optB86b-vdW run on AbA CaC AbA BcB stacking configuration of 4-layer WSe₂, bottom-up stacking notation, uppercase anions (remark: not checked against measurements) finished: site-averaged electrostatic potential difference φ_2 − φ_1 (layers indexed bottom to top) = 57.1 mV, site-averaged electrostatic potential difference φ_3 − φ_2 (layers indexed bottom to top) = -49.3 mV, site-averaged electrostatic potential difference φ_4 − φ_3 (layers indexed bottom to top) = -58.3 mV
DFT (LDA) run on a 3-layer stack of BN in Ab Bc Ca stacking, sites lettered from the bottom, anions in capitals (remark: not checked against measurements) finished: site-averaged electrostatic potential difference φ_2 − φ_1 (layers indexed bottom to top) = 163.5 mV, site-averaged electrostatic potential difference φ_3 − φ_2 (layers indexed bottom to top) = 131.6 mV
r2SCAN+rVV10 run on a 5-layer stack of MoS2 in AbA CaC BcB AbA BaB stacking, sites lettered from the bottom, anions in capitals (remark: not checked against measurements) finished: site-averaged electrostatic potential difference φ_2 − φ_1 (layers indexed bottom to top) = 62.6 mV, 2D electron density gained by layer 2 from layer 1 beneath it = -1.79 ×10¹² cm⁻², site-averaged electrostatic potential difference φ_3 − φ_2 (layers indexed bottom to top) = 56.5 mV, 2D electron density gained by layer 3 from layer 2 beneath it = -1.77 ×10¹² cm⁻², site-averaged electrostatic potential difference φ_4 − φ_3 (layers indexed bottom to top) = 54.9 mV, 2D electron density gained by layer 4 from layer 3 beneath it = -1.76 ×10¹² cm⁻²
DFT (LDA) run on 5-layer stack of WS2 in AbA CaC BcB CaC AbA stacking, bottom-up stacking notation, uppercase anions (remark: not checked against measurements) finished: site-averaged electrostatic potential difference φ_2 − φ_1 (layers indexed bottom to top) = 90.9 mV, site-averaged electrostatic potential difference φ_3 − φ_2 (layers indexed bottom to top) = 77.8 mV, site-averaged electrostatic potential difference φ_4 − φ_3 (layers indexed bottom to top) = -77.8 mV, site-averaged electrostatic potential difference φ_5 − φ_4 (layers indexed bottom to top) = -90.9 mV